Simulation summary

crystal & method & binding energy [meV/Å²] & spacing [Å] & interface dipole [eV] \\
\hline
indium oxychloride/palladium diselenide van der Waals heterostructure & r2SCAN+rVV10 & 9.57 & 3.28 & -0.0419 \\